DFT results

DD-RSH-CAM predicts that Hf4Te3SH4Br4 (space group R3m, no. 160) has a calculated E_g of 2.34 eV.
B3LYP gives HfGe2Si3N8 (space group R-3m, no. 166) a calculated largest energy gap near the Fermi level of 2.796 eV and a calculated HOMO-LUMO gap of 2.796 eV.
optB86b-vdW gives Pb substituting for Bi in Bi2Pd (space group Pa-3) (1 in 16) (remark: doubtful: it includes the strain energy of another functional's geometry) a substitution energy of 0.20 eV.
rVV10 gives PtSnMoS6 (space group P312) a ΔE_f of -0.49 eV per atom.
MACE-MPA-0 (machine-learned potential) gives the (100) surface plane of Mg5Sc3 (space group I4/mmm, no. 139) (d_slab = 7.5 Å) a surface energy per unit area of 0.93 J/m².
MS-PBEl predicts that a Ge dopant on a Si site in TaCoSi (space group Pnma, no. 62) (on 1 of 8 sublattice sites) (remark: doubtful: it includes the strain energy of another functional's geometry) has a substitution energy of 0.63 eV.
hybrid DFT (HSE06) gives the (001) surface plane of Mg6Ga5Al (space group Immm, no. 71) (d_slab = 6.4 Å) (remark: doubtful: it includes the strain energy of another functional's geometry) a surface energy per unit area of 0.71 J/m².
vdW-DF-C09 gives ScBiS2 (space group C2/c, no. 15) a ΔE_f of -1.47 eV per atom.
DFT-PBEsol gives a neutral vacancy on the C sublattice (5-fold site) in GdAl3C3 (space group P6_3/mmc, no. 194) (supercell size: 42 atoms) an average outward displacement of the defect's nearest neighbors of 0.033 Å and a displacement d_max of the most displaced host atom of 0.150 Å.
DFT (LDA) gives neutral interstitial Rb in Rb2MnI6 (space group Fm-3m, no. 225) (36 atoms per supercell, pure elements as reference) (remark: doubtful: it includes the strain energy of another functional's geometry) a defect formation energy of -2.69 eV.
hybrid DFT (HSE06) gives ZnBr2 (space group I-42d, no. 122) a calculated minimum direct energy gap of 4.681 eV.
DFT-PBEsol predicts that LaYP2 (space group P4/mmm) has a DOS near E_F (about ±0.4 eV) of 0.157 states/eV per atom.